First-principles data

Crystal & Space group & Case & Functional & Remark & Result \\
\hline
amorphous Ga-Zn-O with Ga:Zn = 5:1 & - & Zn atom (bonded to 5 O; 3.67 Å from the defect) at interstitial H (charge +1; as a hydroxyl; nearest metals Ga at 2.4 Å, Ga at 2.5 Å, Ga at 2.7 Å, Ga at 3.1 Å and Ga at 3.4 Å) & r2SCAN & such values missed their lab check; a learned potential made the glass; includes a lasting rearrangement of the glass & quadrupole coupling C_Q of ⁶⁷Zn 34.5 MHz; field-gradient asymmetry η 0.60 \\
low quartz (SiO2) & - & Li-N pair (Li_i–N_O), charge +1, spin 1/2, about C1 symmetry, nucleus: O with 2 Si at 1.61 to 1.62 Å, 2.65 Å from the atom with the most spin & r2SCAN on HSE06 geometries & - & quadrupole coupling eQVzz/h of ¹⁷O -4.99 MHz; net spin on the atom (in its Voronoi cell) 0.028 electrons \\
the reaction SiH3N(CH3)2* → SiH2N(CH3)2* + H* on Si-terminated C54-TiSi2(111) precovered with 8.8 Br per nm² & - & 1.36 nm² cell & harmonic transition-state theory on rev-vdW-DF2 & this method missed its lab check on clean surfaces' barriers; the layer has a lower arrangement that the search missed; the surface itself rearranges; the search may have missed a lower arrangement of the layer; may include a further rebuilding of the surface; the layer is metastable; may be too fast, as any rise to the separated fragments isn't counted & log10 of the reaction probability per collision from the gas (300 °C, if the layer doesn't block it) -13.0 \\
amorphous In-Ga-Zn oxide (In:Ga:Zn = 3:2:1) & - & O atom (bonded to 2 In and 2 Ga; 2.78 Å from the defect) at an O vacancy holding two H (charge 0; as two H on metals; the missing O was bonded to 2 In and 1 Ga; nearest metals Ga at 2.0 Å, In at 2.0 Å, In at 2.2 Å, Ga at 3.2 Å and Ga at 3.4 Å) & r2SCAN & not checked against measurements; a learned potential made the glass; with the core hole its sign may differ & initial-state O 1s binding-energy shift (relative to its element's mean in the defect-free film) 0.07 eV; initial-state O 1s binding-energy shift (relative to the same atom without the defect) -0.05 eV \\
rhombohedral LaAlO3 & - & W interstitial, using elemental reference phases for the atomic chemical potentials & HSE06 & a lower state may be missing; an unsure finite-size correction; the guest may have taken a host atom's site; a hybrid suits this metal reservoir poorly; not checked against measurements & formation energy with Fermi level at valence band top (charge +6) -6.77 eV \\
Ru2Al3 & I4/mmm & Li diffusion by exchange with a vacancy, Al-site substitutional–vacancy pair, vacancy also on the Al site & r2SCAN & not checked against measurements & solute-vacancy binding energy (positive if they attract) -0.06 eV \\
hexagonal La2O3 & - & F-Al pair (F_O–Al_La), charge 0, spin 1/2, on the O site with 6 La at a mean 2.73 Å, about C1 symmetry, nucleus: La with 6 O at 2.34 to 2.94 Å and 1 F at 2.72 Å, with the most spin & r2SCAN on HSE06 geometries & the cell is far too small for this state & net spin on the atom (in its Voronoi cell) 0.137 electrons \\
hydroxylated monoclinic HfO2(-111), with 2.3 terminal OH and 2.3 bridging OH per nm² & - & band of the symmetric Hf-O stretch of OH bonded to two Hf (mixed with the bend of OH bonded to two Hf; Hf-O stretch of OH bonded to two Hf; 2 modes per cell) at the reacting site before the step O-H* + O-HfCl3* → (O)2HfCl2* + HCl (earlier: HfCl4 binds at O-H and loses Cl as HCl), 1.3 nm² cell & r2SCAN+rVV10 & such values missed their lab check in r2SCAN+rVV10; less sure, as it couples to atoms that were held & harmonic wavenumber of the band's lowest mode 488 cm-1; harmonic wavenumber of the band's highest mode 493 cm-1 \\
β-Si3N4(0001) with 6.0 × 10¹⁴ OH/cm² and 6.0 × 10¹⁴ NH/cm² & - & etch step (*N)Si(OH)3 + H2O(g) → *NH + Si(OH)4(g) (H2O breaking the last Si-N back bond, with a neighbouring group of the surface as the proton's relay; once the site has reacted with 2 H2O), simulation box with 1.50 nm² in-plane area & r2SCAN+rVV10 & not checked against measurements; a better way to the gas may need less; the reference surface relaxed to a lower form; the surface is metastable, as it has a lower form & desorption energy of the gaseous product 1.05 eV \\
InSb (F-43m) with Mg on 1.56% of the In sites (2.3×10²⁰ cm⁻³) & - & periodic array of neutral dopants, at the undoped r2SCAN+rVV10 lattice, no spin-orbit coupling & r2SCAN & not checked against measurements & shift of the valence band edge on doping (aligned at the host's cores) 0.017 eV; spectral weight kept by the valence band edge 99 %; share of the valence band edge on Mg 0.1 %; shift of the conduction band edge on doping (aligned at the host's cores) 0.046 eV; spectral weight kept by the conduction band edge 98 %; share of the conduction band edge on Mg 0.1 % \\
Si & - & Fe-Ga pair (Fe_i–Ga_Si), total magnetization (μB): 4 for q = +1, 3 for q = 0 & HISS + one-dimensional multiphonon theory with HSE06 coupling & the carrier changes its orbital on the way; from an extrapolated curve; other routes probably dominate; such values missed their lab check badly, and real capture can be far faster & direct multiphonon capture cross-section at 300 K (hole capture at charge 0) 3.4e-19 cm² \\
BPSG dielectric containing three boron and two phosphorus atoms per 14 silicon atoms (represented by Si28B6P4O75) & - & reaction P=O + HCl → P(Cl)-OH of one molecule with one P=O bond, at a 1.45 Å P=O bond chosen for low transition-state and product energies, attacked P: 4 O, double-bond O: 1 P & transition-state theory on r2SCAN+rVV10 & not checked against measurements; the glass is a bond-switching model; no tunnelling or back reaction & log10 of the prefactor in s⁻¹ (including the zero-point term, 900 °C) 12.6 \\
near-interface O vacancy in polar-face SiO2/4H-SiC interface model 3 & - & 0.6 Å into the amorphous SiO2 from interface 2, the C face, (000-1), of 4H-SiC against SiO2, total charge +1, reaction: among the atoms of Si-H-C, a step that breaks C-H and Si-H and forms C-Si and O-H & HSE06 + transition-state theory with a kT/h prefactor & one path at one site in one model; a more direct path may be much lower; the products have a lower arrangement; not checked against measurements & log10 of the zero-point-corrected reverse rate per second (at 125 °C) 0.7; log10 of the zero-point-corrected reverse rate per second (at 400 °C) 5.9 \\
ZnEt2 adsorbed on bare monoclinic ZrO2(001) & - & undissociated, 0.93 molecules/nm² & r2SCAN+rVV10 & not checked against measurements; the surface is metastable, as it has a lower form & adsorption energy (negative if bound) -1.87 eV \\
surface reaction cyclo[CH2CH2CH2CH2CH2]* -> cyclo[CH2CH2CH2CH2CH]* + H* on the (110) face of D0₂₃ ZrAl3, Al-terminated & - & - & RPBE//rev-vdW-DF2 & - & energy of the transition state relative to the gas-phase reactant 1.58 eV \\
C-type Y2O3 & - & Sb-for-Y substitution, yttrium site having 6 oxygen neighbours, mean distance 2.28 Å, excess of spin-up over spin-down worth 0 μB at charge -2 and 1 μB at charge -3 & DD-r2SCAN & it has rearranged away from the named sites; one charge is never the lowest (negative U); the host itself traps this carrier about as well & transition level above valence band (-2/-3) 6.11 eV; transition level below conduction band (-2/-3) 0.71 eV \\
near-interfacial C_i defect in the Al2O3-on-4H-SiC(0001) structure & - & 1.7 Å inside the a-Al2O3 layer, measured from interface 2 with the C-face (000-1) of 4H-SiC, charge 0: bonded to 1 Al + 2 O, charge -4: bonded to 2 Al + 1 O & HSE06 & one site in one model; a metastable level; includes a wider rearrangement of the stack; involves a charge that breaks a bond of the interface's own; the defect moves or rebonds away from this site; not converged with the cell's size; this method missed its lab check & transition level above valence band of 4H-SiC (-3/-4) 2.03 eV; transition level below conduction band of 4H-SiC (-3/-4) 1.10 eV; transition level above valence band of amorphous Al2O3 (-3/-4) 4.33 eV; transition level below conduction band of amorphous Al2O3 (-3/-4) 1.11 eV \\
bimolecular surface step from Al(N(CH3)2)2* + NiCl2* to Al(N(CH3)2)2Cl* + NiCl* on NiAl(100) terminated by Al atoms & - & - & r2SCAN+rVV10//rev-vdW-DF2 & this method puts whole depositions too far uphill & reaction energy (each species adsorbed separately) -0.23 eV \\
C in place of Si at the WSi2(110) (tetragonal) / TaN(0001) (WC-type, Ta-terminated) coincidence interface & - & Γ = 1/0.71 atoms/nm², 4:9 interface supercell, twisted by 0.2°, TaN lattice strained 3.1% and 2.3% & RPBE & the same calculation in r2SCAN missed its lab check; an idealized interface, with no sites tried inside the TaN; the conductor would break within itself first & Rice-Wang change in the work of separation per solute atom (negative if embrittling) (solute on the TaN fracture surface) -0.78 eV \\
amorphous In-Ga-Zn oxide (In:Ga:Zn = 3:1:2) & - & H atom (of a hydroxyl; nearest O at 0.972 and 2.14 Å; its O has Zn at 1.95 Å (which has 4 O), In at 2.26 Å (5 O), In at 2.47 Å (7 O)) at interstitial H (charge -1; as a hydroxyl; nearest metals Zn at 2.6 Å, In at 2.8 Å, Ga at 2.8 Å, In at 2.8 Å and Zn at 2.9 Å) & r2SCAN & such values missed their lab check, which had only other elements; a learned potential made the glass; it may ionize in a larger cell; metals trap two of the electrons, and in HSE06 such forms are almost never as stable as charge +1 & quadrupole coupling C_Q of ²H 0.274 MHz; field-gradient asymmetry η 0.02 \\
hydroxylated rutile SnO2(110), with 4.7 terminal OH and 4.7 bridging OH per nm² & - & reaction O-Sn(OMe)3* + H2O → O-Sn(OH)(OMe)2* + MeOH (co-reactant's ligand exchange; following O-H* + Sn(OMe)4 → O-Sn(OMe)3* + MeOH; the grafted Sn is bonded to one O and one OH of the surface), 1.29 nm² cell & transition-state theory on r2SCAN+rVV10 & this method missed its lab check on barriers; a barrierless path may exist; a lower path may exist; sensitive to the slab's thickness; the products lie above the transition state; the starting surface has a lower form & log10 of the rate constant of crossing the barrier in s⁻¹ (from the adsorbed state, 100 °C) 9.6; log10 of the rate constant of crossing the barrier in s⁻¹ (from the adsorbed state, 200 °C) 10.4; log10 of the rate constant of crossing the barrier in s⁻¹ (from the adsorbed state, 300 °C) 10.9; log10 of the rate constant of crossing the barrier in s⁻¹ (from the adsorbed state, 400 °C) 11.2 \\
the reaction Mo(CH2CHCHCH2)3* → Mo(CH2CHCHCH2)2(CH2CHCHCH)* + H* on Mo(110) & - & - & optB88-vdW//rev-vdW-DF2 & this method puts whole depositions too far uphill & reaction energy (each species adsorbed separately) -1.09 eV \\
second transition state in the aqueous cleavage of the Si-C bond of Si(OH)F2-CH2SiH3 (a cluster model of SiC or SiCO) by water (helped by ethylenediamine) & - & 3 further explicit waters, etchant at 1 mol/L, associative path; at this point: Si-C breaks and 2 H transfers & B3LYP-D4/C-PCM & - & Si-C distance (bond to the leaving group) 2.763 Å; magnitude of the imaginary frequency 196 cm-1 \\
amorphous In-Zn-O with In:Zn = 1:5 & - & O atom (of a hydroxyl; neighbours Zn at 1.99 Å (which has 5 O), Zn at 2.03 Å (4 O), Zn at 2.15 Å (5 O); H at 0.967 Å; 0.97 Å from the defect) at interstitial H (charge +1; as a hydroxyl; nearest metals Zn at 2.2 Å, Zn at 2.3 Å, Zn at 2.5 Å, Zn at 2.8 Å and Zn at 2.9 Å) & HSE06 on r2SCAN geometries & such values missed their lab check; a learned potential made the glass & quadrupole coupling C_Q of ¹⁷O -7.19 MHz; field-gradient asymmetry η 0.15 \\
amorphous In2O3 & - & O atom (bonded to 4 In at 2.09 to 2.30 Å), non-defective cell, melt-quench realization 5 & LAK on r2SCAN geometries & such values missed their lab check; a learned potential made the glass & quadrupole coupling C_Q of ¹⁷O 1.42 MHz \\
β-Ga2O3 & - & interstitial O, total magnetic moment 0 μB for q = 0 and 1 μB for q = -1, metastable configuration at q = 0 & DD-r2SCAN & one charge is never the lowest (negative U) & mass-weighted displacement ΔQ between the charge states (0/-1) 6.02 amu^½ Å; largest displacement of an atom between the charge states (0/-1) 0.90 Å \\
bare AlN(10-10) & - & reacted hexafluorobutadiene (split into 3 × F (on Al) and C4F3 (on Al and N)), coverage 1.08 per nm² & r2SCAN on r2SCAN+rVV10 geometries & other products may be lower & shift of the vacuum level by the adsorbate (relative to the adsorbate-free surface) 1.89 eV \\
gaseous RhCp(vtms)(CO) & - & name: carbonyl(cyclopentadienyl)(vinyltrimethylsilane)rhodium & r2SCAN-D4//ωB97X-D3(BJ) & not checked against measurements & vertical ionization energy 7.29 eV; adiabatic ionization energy 6.83 eV; adiabatic electron affinity 0.52 eV; anion vertical detachment energy 1.21 eV \\
RuO2 & P42/mnm & Cl interstitial, Cl on the O site with the host atom pushed off it, p(HCl) = p(H2) = 1 bar, assuming no compound formation & PBEsol on rescaled r2SCAN geometries & not checked against measurements; run without spin, though r2SCAN would give the crystal moments & log10 of the solubility in Cl atoms per host atom (100 °C) -85.2; log10 of the solubility in Cl atoms per host atom (400 °C) -49.5; log10 of the solubility in Cl atoms per host atom (800 °C) -32.9 \\
Al2O3 on (0001) Al0.25Ga0.75N & - & Al atom (bonded to 5 O at 1.78 to 1.89 Å; 1.7 Å from the defect's centre; 4.2 Å into the amorphous Al2O3 from the interface at the Ga face (0001) of Al0.25Ga0.75N) at an O vacancy (charge +2; 2.7 Å into the amorphous Al2O3 from the interface at the Ga face (0001) of Al0.25Ga0.75N) in a stack & HSE06 ΔSCF & atoms' shifts narrowly missed their lab check; one small model of the interface; the glass has partly ordered; the frozen core made Al's shifts 12% off in test molecules; includes this model's interface dipole & core-level Al 2p binding-energy shift (relative to the mean line inside the Al0.25Ga0.75N without the defect) 2.10 eV \\
GaN & - & O-Mn pair (O_N–Mn_Ga), charge 0, spin 5/2, about Cs symmetry, nucleus: Mn with 3 N at 2.05 Å and 1 O at 2.16 Å, part of the defect and with the most spin & PBEsol on HSE06 geometries & transition-metal guests' couplings missed their lab check; the orbital term is left out, and may be large & isotropic ⁵⁵Mn hyperfine coupling a -74.6 MHz; axial ⁵⁵Mn hyperfine coupling b (A∥ = a + 2b) -1.73 MHz \\
amorphous In-Zn-O with In:Zn = 2:1 & - & In atom (bonded to 6 O; 2.61 Å from the defect) at interstitial H (charge +1; as a hydroxyl; nearest metals Zn at 2.4 Å, Zn at 2.5 Å, In at 2.6 Å, Zn at 2.6 Å and Zn at 3.0 Å) & r2SCAN & not checked against measurements; a learned potential made the glass; without the cell's charged background, about 0.2 eV higher per unit of positive charge; with the core hole its sign may differ & initial-state In 1s binding-energy shift (relative to its element's mean in the defect-free film) -0.18 eV; initial-state In 1s binding-energy shift (relative to the same atom without the defect) -0.15 eV \\